Computed values

Within DFT-r2SCAN, tetragonal Ta3Al2 (space group P4/mbm, tetragonal) is found to have an energy of formation of -0.28 eV per atom. monoclinic CuNiO2 (space group C2/m, monoclinic) was studied in MACE-MPA-0 (machine-learned potential), where its volume equals 10.0 Å³ per atom. Within DFT-PBEsol, tetragonal MoCo2Al (space group P4/mmm, tetragonal) is found to have a bulk modulus of 236 GPa. Within HISS, indium-site zinc (ZnIn) (6-fold site) in tetragonal In3S4 (space group I41/amd, tetragonal) (1 in every 12 substituted) is found to have a density of states within about 0.4 eV of the Fermi level of 0.248 states/eV per atom. monoclinic Rh3Al4 (space group C2/m, monoclinic) was studied in PBEsol+DMFT, where its largest lasting moment of a d shell in the paramagnet equals 0.043 μB, its largest instantaneous moment of a d shell equals 1.120 μB and its mass enhancement of the quasiparticles equals 1.050. Within DFT (LDA), a neutral vacant arsenic site (VAs) (site 1 of 3) in orthorhombic Ta2Nb4As3P3 (space group Imm2, orthorhombic) (48-atom host supercell, chemical potentials taken from the elemental phases) (remark: doubtful: it includes the strain energy of another functional's geometry) is found to have a defect formation energy of 4.51 eV. Substitutional yttrium (YRu) in hcp ruthenium (space group P63/mmc, hexagonal) (1 in every 36 substituted) was studied in MACE-MPA-0 (machine-learned potential), where its substitution energy equals 1.73 eV. Within HSE06+BSE, a 2D sheet of tetragonal Cu2CrSe4 (space group I-42m, tetragonal) (thickness 1 layer) is found to have a binding energy of the lowest direct exciton of 0.769 eV and an energy of the lowest bright exciton of 1.010 eV. A neutral phosphorus-on-copper antisite defect (PCu) in monoclinic UCu2P2O10 (space group C2/m, monoclinic) (30-atom supercell) was studied in DFT-PBEsol (remark: doubtful: the moment doesn't fit the electron count, so bands are partly filled on this k-mesh), where its net spin moment of the cell equals 0.583 μB and its largest spin moment on one atom equals 0.561 μB. Within DFT-HSE06, gallium-site silicon (SiGa) (10-fold site) in rhombohedral ScIr2Ga4 (space group R-3m, rhombohedral) (1 in every 16 substituted) is found to have a density of states within about 0.4 eV of the Fermi level of 0.339 states/eV per atom. Within PET-MAD-S 1.6 (machine-learned potential), half-Heusler HfRhAs (remark: without LO-TO splitting) is found to have a top optical phonon of 217 cm⁻¹. Within PBE0, triclinic ReGe5N6O3 (space group P1, triclinic) (close dopant pair) is found to have a calculated widest gap near the Fermi level of 2.409 eV and a calculated gap between filled and empty levels of 2.409 eV. monoclinic CaMgAg2Au3 (space group C2, monoclinic) was studied in DFT-r2SCAN, where its density equals 10.59 g/cm³, its mean distance to the nearest neighbour equals 2.807 Å, its lattice constant a equals 5.391 Å, its lattice constant b equals 10.08 Å, its lattice constant c equals 5.632 Å and its β of the conventional cell equals 116.8 °. A neutral vacant tantalum site (VTa) (next to 12 Co, 3 Ta and 1 W) in trigonal Ta3WCo8 (space group P3m1, trigonal) (36-atom supercell) was studied in DFT-PBEsol, where its density of states within about 0.4 eV of the Fermi level equals 1.385 states/eV per atom, its spin polarisation near the Fermi level equals -7.48 %, its net spin moment of the cell equals 9.33 μB and its largest spin moment on one atom equals 0.598 μB. A neutral vacant barium site (VBa) (3-fold site) in rhombohedral Ba2SrAg (space group R3m, rhombohedral) (28-atom supercell) was studied in DFT-r2SCAN, where its density of states within about 0.4 eV of the Fermi level equals 1.168 states/eV per atom. Ca4PAsBr2 (space group P2/m) was studied in DFT-HSE06, where its calculated widest gap near the Fermi level equals 2.226 eV and its calculated gap between filled and empty levels equals 2.226 eV. Within DFT-PBEsol, Cr2Al (space group P-3m1) is found to have a volume of 12.0 Å³ per atom. Within rVV10, a 2D sheet of orthorhombic InSbTe3 (space group Pnma, orthorhombic) (number of layers: 4) is found to have a mean electron mass of 0.38 electron masses. Within SevenNet-l3i5 (machine-learned potential), a hexagonal NbCrSi(10-10) slab (space group P-62m, hexagonal) (5.7 Å thick film) is found to have a surface energy of 2.47 J/m². Within DFT (LDA), P substituting for S (site 4 of 4) in TaWS4 (space group R3m) (1 in 16) is found to have a density of states within about 0.4 eV of the Fermi level of 0.344 states/eV per atom. Within DFT-HSE06, monoclinic AgCu9 (space group C2/m, monoclinic) (remark: doubtful: it includes the strain energy of another functional's geometry) is found to have an energy of formation of 0.04 eV per atom. monoclinic HfZr2NbZn8 (space group Cm, monoclinic) was studied in DFT-HSE06, where its density of states within about 0.4 eV of the Fermi level equals 0.708 states/eV per atom. Within DFT-PBEsol, a neutral cobalt-on-hafnium antisite defect (CoHf) in cubic YHfCo4 (space group F-43m, cubic) (24-atom supercell) is found to have a density of states within about 0.4 eV of the Fermi level of 1.312 states/eV per atom, a spin polarisation near the Fermi level of -50.04 % and a largest spin moment on one atom of 1.554 μB. Within optB88-vdW, monoclinic La6Rh10Pt2Ga3As9 (space group P2, monoclinic) (two widely spaced dopants) is found to have a density of states within about 0.4 eV of the Fermi level of 0.678 states/eV per atom. a tetragonal Ta4NbC4(001) slab (space group I4/m, tetragonal) (8.9 Å thick film) was studied in DFT-PBEsol, where its work function equals 3.82 eV. Within DFT-HSE06, a tetragonal Y2SbTe(110) slab (space group P4/mmm, tetragonal) (9.2 Å thick film) (remark: doubtful) is found to have a work function of 3.12 eV. a hexagonal SrPdSb(11-20) slab (space group P63/mmc, hexagonal) (4.5 Å thick film) was studied in HISS, where its work function equals 4.35 eV. a tetragonal Sc4TiIr5(110) slab (space group P4/mmm, tetragonal) (4.4 Å thick film) was studied in r2SCAN+SOC, where its work function equals 4.01 eV. monoclinic Ni2Cu3Al4In (space group Cm, monoclinic) was studied in MACE-MPA-0 (machine-learned potential), where its transverse speed of sound in a polycrystal equals 2.930 km/s and its elastic Debye temperature equals 401.5 K. Within DFT-PBEsol, an orthorhombic Y2Ni3B6(010) slab (space group Cmmm, orthorhombic) (8.6 Å thick film) is found to have a calculated band gap of 0.00 eV. TaNb3VN5 (space group Amm2) was studied in WC, where its density of states within about 0.4 eV of the Fermi level equals 0.176 states/eV per atom. an orthorhombic ordered Hf0.5Ti0.5WO4(100) slab (space group Imm2, orthorhombic) (10.1 Å thick film) was studied in DFT-HSE06 (remark: doubtful: it includes the strain energy of another functional's geometry), where its surface energy equals 0.91 J/m².